Simulation summary

* La2NiZn in P21/m: DFT-r2SCAN volumetric mass density 6.57 g/cm³, energy relative to competing phases 19 meV per atom, E$_{coh}$ 3.78 eV/atom, N(E$_F$) 0.69 per eV per atom
* rhombohedral Ni$_8$MnSc$_3$ in R3m, rhombohedral: DFT-r2SCAN volumetric mass density 6.99 g/cm³, energy relative to competing phases 0 meV per atom, E$_{coh}$ 4.81 eV/atom, N(E$_F$) 0.61 per eV per atom
* monoclinic WSn$_3$O$_6$ in C2/c, monoclinic: r2SCAN+rVV10 volumetric mass density 6.54 g/cm³, energy relative to competing phases 160 meV per atom, E$_{coh}$ 5.26 eV/atom
* β-SrSi$_2$ in I4$_1$/amd, tetragonal: DFT-r2SCAN volumetric mass density 3.50 g/cm³, energy relative to competing phases 11 meV per atom, E$_{coh}$ 4.12 eV/atom, N(E$_F$) 0.28 per eV per atom; vs lab value: density 3.51 g/cm³ (α-ThSi2 type, high-pressure high-temperature synthesised form, X-ray diffraction)
* monoclinic CdTlLiSe$_3$ in Cm, monoclinic: r2SCAN+rVV10 volumetric mass density 5.68 g/cm³, energy relative to competing phases 5 meV per atom, E$_{coh}$ 2.94 eV/atom
* hexagonal Ta$_5$Si$_3$N in P6$_3$/mcm, hexagonal: DFT-r2SCAN volumetric mass density 12.93 g/cm³, energy relative to competing phases 57 meV per atom, E$_{coh}$ 7.26 eV/atom, N(E$_F$) 0.33 per eV per atom
* orthorhombic Mg$_8$Sc in Cmcm, orthorhombic: DFT-r2SCAN volumetric mass density 1.95 g/cm³, energy relative to competing phases 6 meV per atom, E$_{coh}$ 1.98 eV/atom, N(E$_F$) 0.56 per eV per atom
* monoclinic HgMg$_2$Te$_3$ in Cc, monoclinic: DFT-r2SCAN volumetric mass density 5.10 g/cm³, energy relative to competing phases 11 meV per atom, E$_{coh}$ 2.55 eV/atom
* half-Heusler PtScSb in F$\bar{4}$3m, cubic: DFT-r2SCAN volumetric mass density 9.38 g/cm³, energy relative to competing phases -265 meV per atom, E$_{coh}$ 5.37 eV/atom
* SbO2F in Cc: DFT-r2SCAN volumetric mass density 5.72 g/cm³, energy relative to competing phases 24 meV per atom, E$_{coh}$ 3.98 eV/atom
* sphalerite ZnTe: LAK volumetric mass density 5.32 g/cm³; vs lab value: density 5.636 g/cm³ (zincblende)
* orthorhombic Cu$_5$Mn$_3$ in Cmmm, orthorhombic: DFT-r2SCAN volumetric mass density 7.96 g/cm³, energy relative to competing phases 36 meV per atom, E$_{coh}$ 3.68 eV/atom, N(E$_F$) 0.42 per eV per atom
* monoclinic Hg$_2$Ge$_2$AsP$_3$ in C2, monoclinic: DFT-r2SCAN volumetric mass density 6.42 g/cm³, energy relative to competing phases 22 meV per atom, E$_{coh}$ 2.72 eV/atom
* triclinic W$_2$CuGdO$_8$ in P$\bar{1}$, triclinic: r2SCAN+U volumetric mass density 7.86 g/cm³, energy relative to competing phases 11 meV per atom
* Ba4SrO5 in I4/m: r2SCAN+rVV10 volumetric mass density 5.90 g/cm³, energy relative to competing phases 15 meV per atom, E$_{coh}$ 5.37 eV/atom
* Mo3Ir in Pm-3n: DFT-r2SCAN volumetric mass density 12.95 g/cm³, energy relative to competing phases 73 meV per atom, N(E$_F$) 1.11 per eV per atom
* orthorhombic SnIrLa$_3$ in Pnma, orthorhombic: DFT-r2SCAN volumetric mass density 7.79 g/cm³, energy relative to competing phases -15 meV per atom, E$_{coh}$ 5.29 eV/atom, N(E$_F$) 0.68 per eV per atom
* cubic Pt$_2$Nd$_2$O$_7$ in Fd$\bar{3}$m, cubic: DFT-r2SCAN volumetric mass density 9.26 g/cm³, energy relative to competing phases -75 meV per atom
* monoclinic Fe$_5$Rb$_{17}$O$_{16}$ in Cm, monoclinic: r2SCAN+U volumetric mass density 4.21 g/cm³, energy relative to competing phases -7 meV per atom
* monoclinic HgCu$_2$SiSeS$_3$ in Cm, monoclinic: r2SCAN+rVV10 volumetric mass density 5.59 g/cm³, energy relative to competing phases 30 meV per atom, E$_{coh}$ 3.68 eV/atom
* orthorhombic FeMn$_3$ in Pmmm, orthorhombic: r2SCAN+rVV10 volumetric mass density 7.04 g/cm³, energy relative to competing phases 36 meV per atom, E$_{coh}$ 3.79 eV/atom, N(E$_F$) 0.61 per eV per atom
* cubic HfSr$_6$O$_8$ in Fm$\bar{3}$m, cubic: DFT-r2SCAN volumetric mass density 5.31 g/cm³, energy relative to competing phases 24 meV per atom, E$_{coh}$ 5.83 eV/atom
* cubic Bi$_2$Rh$_3$S$_2$ in I2$_1$3, cubic: DFT-r2SCAN volumetric mass density 9.32 g/cm³, energy relative to competing phases 25 meV per atom, E$_{coh}$ 4.24 eV/atom, N(E$_F$) 0.57 per eV per atom
* Ba2AlSn2F11 in P32: DFT-r2SCAN volumetric mass density 4.81 g/cm³, energy relative to competing phases 48 meV per atom, E$_{coh}$ 4.93 eV/atom
* Zn2SiO4-III in Pnma: DFT-r2SCAN volumetric mass density 4.26 g/cm³, energy relative to competing phases 14 meV per atom, E$_{coh}$ 4.93 eV/atom; vs lab value: Zn2SiO4 (willemite, R-3): density 4 g/cm³
* Mg4ZnSe5 in Cmc21: DFT-r2SCAN volumetric mass density 3.62 g/cm³, energy relative to competing phases 7 meV per atom, E$_{coh}$ 3.44 eV/atom
* 1T-ZrSe$_2$: vdW-DF3-opt2 volumetric mass density 5.54 g/cm³, energy relative to competing phases -85 meV per atom; vs lab value: density 5.47 g/cm³
* tetragonal AuPrSb$_2$ in P4/nmm, tetragonal: optB86b-vdW volumetric mass density 9.52 g/cm³, energy relative to competing phases 21 meV per atom, N(E$_F$) 0.34 per eV per atom
* tetragonal In$_2$CuY in I4/mmm, tetragonal: DFT-PBEsol volumetric mass density 7.65 g/cm³, energy relative to competing phases 16 meV per atom, N(E$_F$) 0.30 per eV per atom
* orthorhombic NbTiBiO$_6$ in Pna2$_1$, orthorhombic: DFT-r2SCAN volumetric mass density 6.67 g/cm³, energy relative to competing phases 12 meV per atom, E$_{coh}$ 6.02 eV/atom
* Ti2GeO6 in Ibam: DFT-r2SCAN volumetric mass density 2.83 g/cm³, energy relative to competing phases 119 meV per atom, E$_{coh}$ 6.07 eV/atom
* tetragonal ZnCuKTe$_2$ in I$\bar{4}$m2, tetragonal: r2SCAN+rVV10 volumetric mass density 5.28 g/cm³, energy relative to competing phases 34 meV per atom, E$_{coh}$ 2.95 eV/atom; vs lab value: ZnCuKTe2 (tetragonal, I4/mmm): density 5.172 g/cm³ (calculated from X-ray cell)